{"compound": "bare Ge(100) in the p(2×2) buckled-dimer reconstruction", "system": "surface Ge atom (bonded to 3 Ge, and to C of the adsorbate; 0.4 Å below the adsorbate-free surface's top heavy atom) beside the adsorbed product of the step AlMe2(OiPr) → AlMe(OiPr)* + Me*, θ = 0.78 nm⁻²", "method": "r2SCAN on r2SCAN+rVV10 geometries", "remark": "the product may have lower forms", "Bader charge of Ge (ground state) [e]": 0.40, "Bader charge of Ge (with the core hole, counting its charge) [e]": 0.07}
{"compound": "Ru₂Al₃", "space_group": "I4/mmm, no. 139", "system": "germanium incorporated on the aluminum sublattice, most favorable crystallographically distinct site", "method": "r2SCAN", "Bader charge of Ge [e]": -0.26, "magnetic moment of Ge [μB]": 0, "relaxation volume [Å³]": 0.4, "shortest Ge-Ru distance [Å]": 2.50, "shortest Ge-Al distance [Å]": 2.69}
{"compound": "AlN (aluminum nitride)", "space_group": "P6₃mc, no. 186", "system": "cleavage along a (101̄0) plane doped with Ge at Al sites, wurtzite, 1.62 Ge atoms/nm² (1 per 4 primitive surface cells), charge-neutral supercell, cleaved across an interlayer spacing of 1.79 Å, both faces terminated by Al and N, Ge at the relaxed surface after cleavage", "method": "r2SCAN", "Bader charge of Ge [e]": 1.44, "shortest Ge-N distance [Å]": 1.813, "height of Ge above the outermost host atom [Å]": 0.16, "magnetic moment of Ge [μB]": 0.29}
{"compound": "TiSi (titanium monosilicide)", "space_group": "Pnma, no. 62", "system": "germanium incorporated on the titanium sublattice", "method": "r2SCAN", "Bader charge of Ge [e]": -0.17, "magnetic moment of Ge [μB]": 0, "relaxation volume [Å³]": 6.2, "shortest Ge-Si distance [Å]": 2.37, "shortest Ge-Ti distance [Å]": 2.87}
{"compound": "Ge atom dissolved interstitially in amorphous W₃₆Si₁₄N₅₀", "system": "starting positions at the largest voids, after relaxation, mean over sites", "method": "r2SCAN", "remark": "a learned potential made the glass", "Bader charge of Ge (at rest) [e]": 0.20, "Bader volume of Ge (at rest) [Å³]": 17.3, "magnetic moment of Ge (at rest) [μB]": 0, "distance from Ge to its nearest atom (at rest) [Å]": 2.12}
{"compound": "extra Ge atom in organosilicate glass (SiCOH) with CH₂ as a quarter of its bridges", "system": "charge state +2, averaged over the lowest-energy site in each cell", "method": "r2SCAN", "remark": "the glass is a bond-switching model", "Bader charge of Ge [e]": 1.43, "net spin moment [μB]": 0.0}
{"compound": "Si0.5Ge0.5(100), with OH on each dimer's Si and H on its Ge, on alternate sides of the row", "system": "surface Ge atom (bonded to H, Si and Ge, and to N of the adsorbate; 1.6 Å below the adsorbate-free surface's top heavy atom) beside reacted NF3 (split into F2N (on Ge) and F (on Si)), coverage 0.82 per nm²", "method": "r2SCAN on r2SCAN+rVV10 geometries", "remark": "one random arrangement of the alloy; other products may be lower", "Bader charge of Ge (ground state) [e]": 0.59, "Bader charge of Ge (with the core hole, counting its charge) [e]": 0.35}
{"compound": "NbC (niobium carbide)", "space_group": "Fm3̄m, no. 225", "system": "interstitial germanium (Geᵢ) diffusion", "method": "r2SCAN", "Bader charge of Ge (in the lowest state) [e]": -0.54, "magnetic moment of Ge (in the lowest state) [μB]": 0, "relaxation volume (in the lowest state) [Å³]": 21.7, "shortest Ge-C distance (in the lowest state) [Å]": 1.93, "shortest Ge-Nb distance (in the lowest state) [Å]": 2.48}
{"compound": "TiC (titanium carbide)", "space_group": "Fm3̄m, no. 225", "system": "germanium incorporated on the titanium sublattice", "method": "r2SCAN", "Bader charge of Ge [e]": 1.64, "magnetic moment of Ge [μB]": 0, "shortest Ge-C distance [Å]": 2.16}
{"compound": "substitutional germanium on an tungsten site in a-W₄N", "system": "site average", "method": "r2SCAN", "remark": "a learned potential made the glass", "Bader charge of Ge [e]": -0.50, "Bader volume of Ge [Å³]": 15.9, "magnetic moment of Ge [μB]": 0, "distance from Ge to its nearest atom [Å]": 2.53}
{"compound": "Ge atom dissolved interstitially in amorphous W₃₉Si₂₃N₃₈", "system": "starting positions at the largest voids, after relaxation, mean over sites", "method": "r2SCAN", "remark": "a learned potential made the glass", "Bader charge of Ge (at rest) [e]": 0.55, "Bader volume of Ge (at rest) [Å³]": 15.3, "magnetic moment of Ge (at rest) [μB]": 0, "distance from Ge to its nearest atom (at rest) [Å]": 1.98}
{"compound": "Ge atom dissolved interstitially in amorphous Ta₃N₅", "system": "q = +4, mean over supercells", "method": "r2SCAN", "remark": "a learned potential made the glass", "Bader charge of Ge (at the start of migration) [e]": 2.14, "net spin moment (at the start of migration) [μB]": 0.0, "distance from Ge to its nearest atom (at the start of migration) [Å]": 1.82, "strain energy of the glass (at the start of migration) [eV]": 5.64}